First-principles data

Compound & Symmetry & System & Method & Remark & Electron effective mass m* [m_e] \\
\hline
C$_{34}$H$_{20}$F$_{4}$O$_{2}$ & #2 & at a pressure of 1.5 GPa & rVV10 & doubtful & 2.07 \\
Y2O2Te & I4/mmm & +1% biaxial strain in the (110) plane & HSE06 & doubtful & 1.32 \\
β-PbCsBr$_{3}$ & - & -1% [001] uniaxial strain & TASK & - & 0.27 \\
SbSnPS6 & R3 & - & LAK & - & 0.40 \\